First-principles data

With HSE06, we obtain for LuLi3Cl6 (#5) a calculated band gap Eg of 6.8 eV. Calculations on VCa3N3 (#63) with TASK yield a calculated min. direct gap minus Eg (TASK mGGA) of 0.12 eV. With Meep, on r2SCAN, we obtain for tin arsenide (#221) a photomask dense-line image contrast of 92.4 % and a mask ΔBF between two pitches of 16.5 nm. As measured, BaS3 (P-421m) has a density of 3.94 g/cm³ (single crystal, X-ray density, X-ray diffraction). Calculations on barium trisulfide (#113) with r2SCAN+rVV10 yield a mass density of 3.95 g/cc, a decomposition energy (negative if stable) of -53 meV per atom and a cohesion energy of 4.19 eV per atom. With HSE06, we obtain for strontium orthogermanate (#33) a low-frequency dielectric constant of 13. With strained cells' stresses (r2SCAN+rVV10), we obtain for Sr8P5I (#82) an AMSET input longitudinal modulus of 74 GPa. Calculations on HP3-silicon disulfide with HSE06 with spin-orbit coupling, on the junction's k-mesh yield a calculated Eg of the junction material (with SOC) of 4.20 eV. With HSE06, on the structure from r2SCAN+rVV10, of the electrons alone, at long wavelengths, we obtain for chromium tantalate (#109) a birefringence magnitude of 0.106 and a RI of 2.226. Calculations on inverse perovskite SnLa3N with r²SCAN yield a formation energy from the elements of -1.1 eV per atom. Measurements on MgSe (zinc blende, F-43m) find a band gap of 4.05 eV (300 K). Calculations on rocksalt magnesium selenide with G0W0 with spin-orbit coupling yield a calculated band gap Eg of 3.4 eV. With r2SCAN+U, we obtain for CdCu2O4 (#88) a formation energy from the elements of -0.8 eV per atom. Calculations on Na2Pd4Ga3 (Cmce) with r²SCAN yield a mass density of 7.37 g/cc, a decomposition energy (negative if stable) of 21 meV per atom, a cohesion energy of 3.52 eV per atom and a density of states at the Fermi energy of 0.27 per eV per atom. Calculations on Sc3InS6 (C2) (temperature: 600) with r²SCAN yield a max. principal κL (600 K, BTE, r2SCAN) of 1.44 W m⁻¹ K⁻¹, a direction-averaged phonon thermal conductivity of the isotopically pure crystal at 600 K from the Boltzmann transport equation with r2SCAN of 1.20 W m⁻¹ K⁻¹, a four-phonon contribution to the total scattering rate of heat-carrying phonons at 600 K (BTE, r2SCAN) of 10.7 %, a κ-weighted median phonon MFP (r2SCAN, BTE, 600 K) of 22.0 nm, a lattice thermal conductivity κa at 600 K from r2SCAN BTE calculations of 1.18 W m⁻¹ K⁻¹ and a phonon thermal conductivity along b at 600 K from r²SCAN Boltzmann transport calculations of 0.99 W m⁻¹ K⁻¹. With r2SCAN+rVV10, we obtain for TaZn2N3 (#36) a formation energy from the elements of -0.7 eV per atom. With r²SCAN, we obtain for the IrTiHf (121) surface (#74) a workfunction of 3.8 eV. With Eliashberg theory (on r2SCAN's linear response, with PBEsol's spin-orbit correction), we obtain for Nb2Ta3B6 (#65) a r2SCAN electronic specific heat coefficient γ, including any spin-orbit correction of 8.19 mJ/(mol K²), an anisotropic Migdal–Eliashberg critical temperature Tc (r²SCAN, SOC-corrected where applicable) of 0.0 K, a λep of 0.33, an isotropic Migdal–Eliashberg critical temperature of 0.0 K, an electron–phonon coupling constant times mean square phonon energy (r2SCAN, including any spin–orbit correction) of 656 meV² and a logarithmic average phonon frequency ω_log in r2SCAN, including any spin-orbit correction of 32.2 meV. Calculations on Mn3As (#63) with r²SCAN yield an intermediate principal plasma energy normalized to the largest of 0.97, a solar absorptance of a flat surface of 51 %, a luminous transmittance in daylight (10 nm film) of 27 %, a −Re(ε)/Im(ε) at a wavelength of 250 nm of 0.08, a reflectance (250 nm) of 43 % and a difference in %R between polarizations (λ = 250 nm) of 5 points. With HSE06, we obtain for As2P3Se9 (#14) a calculated smallest direct band-gap energy Eg,dir of 2.25 eV. With isotropic Eliashberg theory in r2SCAN, we obtain for Ti3GeC2 (#194) an isotropic Migdal–Eliashberg critical temperature of 0.0 K. Calculations on Sc4YLa3O12 (#6) with r²SCAN yield a high-frequency dielectric constant of 4.56, a frequency of the softest optical mode at the Brillouin-zone center of 94 cm-1, a wavenumber of the highest vibrational mode at the Brillouin zone center with TO–LO splitting of 669 cm-1 and a mean polar phonon frequency of 178 cm-1. With r²SCAN, we obtain for the (10-12) surface of Zr2NbC3 (P-3m1) an E_surf of 1.6 J/m². Calculations on LiScVO4 (Imma) with r²SCAN yield a maximum local magnetic moment of 0.75 μ_B, a magnetisation μ0M of 0.00 T and a FM stabilisation energy against the most favourable competing order of -18 meV per magnetic atom. Calculations on BaMn2P2O8 (#148) with Boltzmann equation in r2SCAN+U (remark: without scattering by spins) yield a κL,max/κL,min at 300 K from the r²SCAN+U phonon BTE of 1.85, a minimum over directions of the lattice thermal conductivity κl at 300 K from Boltzmann transport using r2SCAN with a Hubbard U correction of 1.45 W m⁻¹ K⁻¹ and a r2SCAN+U direction-averaged lattice thermal conductivity κL at 300 K of 2.27 W m⁻¹ K⁻¹. With r²SCAN, we obtain for Zn2V3N (#213) a formation energy from the elements of -0.6 eV per atom.